Simulation summary

vdW-DF3-opt1 run on Pt2Au2Cu3 (010) surface (P-1, triclinic), 10.7 Å thin film finished: work function = 5.42 eV
HSE06 hybrid DFT run on Sr3Rh2Cu (R-3c, rhombohedral), neutral point defect Cu_i, supercell size: 24 atoms, reference: pure elements (remark: doubtful: it includes the strain energy of another functional's geometry) finished: energy of formation = 0.44 eV